Q: What does PBEsol+D3(BJ) give for Ga2Al3PBi4 (R3m) (on the lattice of Ga2Al3PSb4)?
A: The electronic density of states near the Fermi level (within about 0.2 eV) is 0.090 states/eV per atom.

Q: What does HSE06 hybrid DFT give for tetragonal MgZr$_2$Rh (P4mm, no. 99) (at 3 GPa)?
A: The electronic density of states near the Fermi level (within about 0.2 eV) is 0.368 states/eV per atom and the ⟨v$_F$⟩ is 5.029 10⁵ m/s.

Q: What does MS2 give for hexagonal NbIrLi (P$\bar{6}$2m, no. 189) (on the lattice of NbIrZn) (remark: doubtful)?
A: The electronic density of states near the Fermi level (within about 0.2 eV) is 0.804 states/eV per atom.

Q: What does WC give for tetragonal Ta$_2$CuAl$_5$ (P4/mmm, no. 123) (on the lattice of Mo2CuAl5)?
A: The electronic density of states near the Fermi level (within about 0.2 eV) is 0.556 states/eV per atom.

Task: estimate the r2SCAN+SOC result for YRu2GeAs (I4mm).
Answer: electronic density of states near the Fermi level (within about 0.2 eV) 0.344 states/eV per atom

Task: estimate the HSE06 hybrid DFT result for orthorhombic VPd (Pmma, no. 51) (-0.75% uniaxial strain along [100]).
Answer: electronic density of states near the Fermi level (within about 0.2 eV) 0.896 states/eV per atom, ⟨v$_F$⟩ 3.688 10⁵ m/s, strain energy per atom 0.348 meV/atom and applied uniaxial stress (σ > 0 for tension) -1.734 GPa

Task: estimate the LAK result for LiIn2BiS2 (I-4m2).
Answer: electronic density of states near the Fermi level (within about 0.2 eV) 0.128 states/eV per atom

Task: estimate the DFT (PBEsol) result for Zr2CN (Pmmn) (on the lattice of Nb2CN).
Answer: electronic density of states near the Fermi level (within about 0.2 eV) 0.193 states/eV per atom

Q: What does DFT (PBEsol) give for IrRhZnAl (F-43m) (-2.4% biaxial strain in the (110) plane, other dimensions held)?
A: The electronic density of states near the Fermi level (within about 0.2 eV) is 0.238 states/eV per atom, the ⟨v$_F$⟩ is 9.380 10⁵ m/s, the strain energy per atom is 27.49 meV/atom and the mean biaxial stress (tension positive) is -14.84 GPa.

Task: estimate the SOGGA11 result for tetragonal Ba$_2$SrRuO$_6$ (I4/m, no. 87) (remark: not the ground state).
Answer: electronic density of states near the Fermi level (within about 0.2 eV) 0.586 states/eV per atom, DOS spin polarization near E$_F$ 96.31 % and largest local spin magnetic moment μ$_{spin}$ 1.253 μB

Task: estimate the r2SCAN+SOC result for tetragonal Mo$_5$CuAl$_2$ (P$\bar{4}$m2, no. 115).
Answer: electronic density of states near the Fermi level (within about 0.2 eV) 0.575 states/eV per atom

Q: What does DFT (PBEsol) give for FeSi (P6/mmm) (on the lattice of FeGe)?
A: The electronic density of states near the Fermi level (within about 0.2 eV) is 0.726 states/eV per atom, the DOS spin polarization near E$_F$ is -60.24 % and the largest local spin magnetic moment μ$_{spin}$ is 1.337 μB.

Q: What does SOGGA give for Ca2PdAu (Fm-3m)?
A: The electronic density of states near the Fermi level (within about 0.2 eV) is 0.464 states/eV per atom and the ⟨v$_F$⟩ is 6.939 10⁵ m/s.

Q: What does DFT (PBEsol) give for tetragonal Y$_3$Pd$_2$Zn (P4/mmm, no. 123)?
A: The electronic density of states near the Fermi level (within about 0.2 eV) is 0.667 states/eV per atom, the G$_{VRH}$ is 35.53 GPa, the isotropic Young's modulus in the Voigt–Reuss–Hill (VRH) scheme is 93.83 GPa, the elastic stiffness constant C$_{11}$ is 130.6 GPa, the elastic stiffness constant C$_{12}$ is 75.66 GPa and the elastic stiffness constant C$_{13}$ is 61.33 GPa.

Task: estimate the HSE06 hybrid DFT result for tetragonal LaLuZrGa$_2$ (I$\bar{4}$m2, no. 119).
Answer: electronic density of states near the Fermi level (within about 0.2 eV) 0.849 states/eV per atom, G$_{VRH}$ 38.36 GPa, isotropic Young's modulus in the Voigt–Reuss–Hill (VRH) scheme 96.88 GPa, elastic stiffness constant C$_{11}$ 100.7 GPa, elastic stiffness constant C$_{12}$ 49.29 GPa and elastic stiffness constant C$_{13}$ 44.32 GPa

Q: What does TM give for TiRuPdGa (I-4m2) (on the lattice of ZrRuPdGa)?
A: The electronic density of states near the Fermi level (within about 0.2 eV) is 0.351 states/eV per atom and the ⟨v$_F$⟩ is 5.274 10⁵ m/s.

Task: estimate the r2SCAN+SOC result for rhombohedral ZrNbMoP$_3$ (R3, no. 146) (on the lattice of TaNbMoP3).
Answer: electronic density of states near the Fermi level (within about 0.2 eV) 0.158 states/eV per atom

Task: estimate the BEEF-vdW result for orthorhombic Sn$_5$Ge$_2$Pb$_3$ (Imm2, no. 44).
Answer: electronic density of states near the Fermi level (within about 0.2 eV) 0.238 states/eV per atom

Task: estimate the r2SCAN+rVV10 result for orthorhombic RuRh (Pmma, no. 51).
Answer: electronic density of states near the Fermi level (within about 0.2 eV) 1.088 states/eV per atom and ⟨v$_F$⟩ 4.229 10⁵ m/s

Q: What does HSE03 give for trigonal Mo$_2$Si (P$\bar{3}$m1, no. 164)?
A: The electronic density of states near the Fermi level (within about 0.2 eV) is 0.545 states/eV per atom and the ⟨v$_F$⟩ is 6.104 10⁵ m/s.

Q: What does DFT (PBEsol) give for tetragonal NbCoGa$_2$ (P4/mmm, no. 123)?
A: The electronic density of states near the Fermi level (within about 0.2 eV) is 0.525 states/eV per atom, the ⟨v$_F$⟩ is 4.057 10⁵ m/s, the DOS spin polarization near E$_F$ is 16.94 % and the largest local spin magnetic moment μ$_{spin}$ is 0.349 μB.

Q: What does TM give for tetragonal Hf$_2$RhAu$_3$ (P4mm, no. 99) (-0.5% uniaxial strain along [110])?
A: The electronic density of states near the Fermi level (within about 0.2 eV) is 0.474 states/eV per atom, the strain energy per atom is 0.433 meV/atom and the applied uniaxial stress (σ > 0 for tension) is -1.429 GPa.

Q: What does rSCAN give for cubic Laves phase TiCo$_2$ (+2% biaxial strain in the (110) plane)?
A: The electronic density of states near the Fermi level (within about 0.2 eV) is 1.389 states/eV per atom.

Task: estimate the HSE06 hybrid DFT result for tetragonal Y$_3$Zn$_2$Si (P4/mmm, no. 123).
Answer: electronic density of states near the Fermi level (within about 0.2 eV) 0.427 states/eV per atom